{"formula": "clean β-Si3N4(0001) slab", "case": "C atom (in C11H22HfN3; bonded to 2 C and Hf, and to Si of the surface) of reacted HfCp(NMe2)3 (split into C11H22HfN3 (on N and Si) and H (on N)), adsorbed at a surface density of 0.67 × 10¹⁴ per cm²", "xc": "r2SCAN ΔSCF on r2SCAN+rVV10 geometries", "remark": "its lab check passed, but had no case like this; the surface is metastable, as it has a lower form; other products may be lower", "BE(C 1s) relative to E_vac of the surface prior to adsorption (single-line experimental calibration) [eV]": 289.66}
{"formula": "bare wurtzite ZnO(10-10)", "case": "C atom (in C9H17N2Zr; bonded to H, 2 C and Zr; one of 5 alike) of the adsorbed product of the step ZrCp(NMe2)3 → Zr(C5H5)(NMe2)2* + NMe2*, coverage 0.75 per nm²", "xc": "HSE06 ΔSCF on r2SCAN+rVV10 geometries", "remark": "its lab check passed, but had no case like this; the product may have lower forms", "BE(C 1s) relative to E_vac of the surface prior to adsorption (single-line experimental calibration) [eV]": 290.60}